Computed values

formula, space group, system, method, result
RbLuF4 (rubidium lutetium fluoride), P21/m, -, hybrid DFT (HSE06), theoretical energy gap 8.92 eV
intermetallic Mg5RhPt4, P4/mmm, no spin, DFT (r2SCAN), rigidity modulus 55 GPa; E 146 GPa
SrLa2Ga2O7, I4/mmm, -, r2SCANh, theoretical smallest direct gap 4.74 eV; theoretical density 6.73 g/cm³; energy relative to competing phases 10 meV per atom
Cs2SiTe3, C2/m, no spin, DFT (PBE), theoretical density 3.89 g/cm³; cohesive energy (E_coh) 2.92 eV atom⁻¹
VAlB3 (vanadium aluminum boride), Cmcm, -, DFT (r2SCAN), V/N 8.6 A^3/atom
SrLuNi3Si5 (strontium lutetium nickel silicide), Ima2, -, DFT (PBE), theoretical energy gap 0.00 eV
RbScI3 (rubidium scandium iodide), Pnma, -, r2SCAN+rVV10, theoretical density 4.42 g/cm³; cohesive energy (E_coh) 3.29 eV atom⁻¹; electronic density of states at the Fermi level N(E_F) 0.083 per eV per atom
CsBiMgF6 (cesium bismuth magnesium fluoride), F-43m, -, hybrid DFT (HSE06), theoretical energy gap 6.80 eV
PdSeS, Pca21, -, DFT (r2SCAN), V/N 21.6 A^3/atom
Ba2MgH6 (barium magnesium hydride), P-3m1, -, hybrid DFT (HSE06), theoretical energy gap 3.88 eV
intermetallic Lu3Mg2ZnGa3, Amm2, -, DFT (r2SCAN), theoretical density 7.74 g/cm³; energy relative to competing phases 4 meV per atom; cohesive energy (E_coh) 3.48 eV atom⁻¹; electronic density of states at the Fermi level N(E_F) 0.12 per eV per atom
VFe2BeB4, Pmmm, -, DFT (PBE), theoretical energy gap 0.00 eV
Se6Br3Cl, P1, -, r2SCAN+D4, E_form -0.09 eV atom⁻¹
ThS3O11, C2, -, r2SCAN+rVV10, theoretical smallest direct gap 5.09 eV
Ni5Be4P (nickel beryllium phosphide), C2/m, -, DFT (r2SCAN), theoretical density 6.58 g/cm³; energy relative to competing phases 32 meV per atom; cohesive energy (E_coh) 4.62 eV atom⁻¹; electronic density of states at the Fermi level N(E_F) 0.48 per eV per atom
Sc4HgF2 (scandium mercury fluoride), P-3m1, -, DFT (r2SCAN), largest local moment 0.32 μ_B; saturation magnetic polarisation J_s 0.00 T; absolute spin polarisation at the Fermi level 0.0 %; ferromagnetic stabilization energy relative to the lowest competing magnetic order -6 meV per magnetic atom
Fe3As, I-4, -, DFT (r2SCAN), theoretical energy gap 0.00 eV
SnTa2O6, C2/c, -, DFT (PBE), E_form -2.52 eV atom⁻¹
Na5Tl2Cl7 (sodium thallium chloride), Cmmm, -, DD-r2SCANH with spin-orbit coupling, E_g^dir − E_g (DD-r2SCANH) 0.12 eV
HfFeCo, Imma, -, DFT (r2SCAN), V/N 14.1 A^3/atom
CsTlO2 (cesium thallium oxide), I-42d, -, HSE06+D3, net magnetization 0.00 μ_B/atom
K2PdAs2 (potassium palladium arsenide), Cmcm, -, DFT (r2SCAN), theoretical density 4.14 g/cm³; energy relative to competing phases 189 meV per atom; cohesive energy (E_coh) 2.75 eV atom⁻¹; electronic density of states at the Fermi level N(E_F) 0.65 per eV per atom
TcAsP3, P-1, -, hybrid DFT (HSE06), theoretical smallest direct gap 1.40 eV
URuP (uranium ruthenium phosphide), Pnma, -, DFT (r2SCAN), net magnetization 0.00 μ_B/atom